First-principles data

tungsten disulfide (WS₂), free-standing 2D crystal, +0.5% biaxial strain in its plane by PET-OMat-S (machine-learned potential) → energy relative to the unstrained cell 0.750 meV/atom, mean in-plane stress, positive in tension 0.815 N/m
Zr₂TiPtS₈ (space group P2/m), +3.6% uniaxial strain along [010], other dimensions held by SevenNet-l3i5+D3(BJ) (machine-learned potential) → energy relative to the unstrained cell 10.52 meV/atom, uniaxial stress, positive in tension 4.649 GPa
NaCuMnSe₂ (space group Cm), +1.6% biaxial strain in the (001) plane, other dimensions held by MACE-MPA-0 (machine-learned potential) → energy relative to the unstrained cell 3.032 meV/atom, mean in-plane stress, positive in tension 1.372 GPa
HgMg₂S₂Te (space group P3m1), +1% uniaxial strain along [0001] by revTPSS → energy relative to the unstrained cell 0.459 meV/atom, uniaxial stress, positive in tension 0.556 GPa
tetragonal WO3 (space group P4/ncc), +0.75% uniaxial strain along [001] by DFT (PBEsol) (remark: doubtful: the reference from which the result counts may be unsound) → energy relative to the unstrained cell -0.938 meV/atom
Zr₅NiZn₄ (space group P4/mmm), -0.8% biaxial strain in the (001) plane by r2SCAN meta-GGA → energy relative to the unstrained cell 0.578 meV/atom, mean in-plane stress, positive in tension -0.759 GPa
beta-UCdO₄, +2.4% uniaxial strain along [001], other dimensions held by SCAN → energy relative to the unstrained cell 8.359 meV/atom, uniaxial stress, positive in tension 8.112 GPa
antifluorite dimagnesium carbide, -2% uniaxial strain along [111] by SCAN+rVV10 → energy relative to the unstrained cell 2.810 meV/atom, uniaxial stress, positive in tension -3.533 GPa
YPd5Al4 (space group P4/mmm), +1.5% uniaxial strain along [100], other dimensions held by DFT (PBEsol) (remark: doubtful: the k-mesh, or the interpolation on it, may be too coarse) → energy relative to the unstrained cell 2.058 meV/atom, uniaxial stress, positive in tension 2.751 GPa
InAl₆P₇ (space group R3m), -1% uniaxial strain along [11-20] by SevenNet-l3i5 (machine-learned potential) → energy relative to the unstrained cell 0.714 meV/atom, uniaxial stress, positive in tension -1.063 GPa
tetradymite-type Sb₂SeTe₂, +5.4% shear strain between [1-100] and [0001] by r2SCAN+D3(BJ) → energy relative to the unstrained cell 3.817 meV/atom, shear stress 0.595 GPa
GaAlAs2 (space group P-4m2), +3.6% shear strain between [100] and [001] by PET-OMat-S+D3(BJ) (machine-learned potential) → energy relative to the unstrained cell 4.877 meV/atom, shear stress 1.895 GPa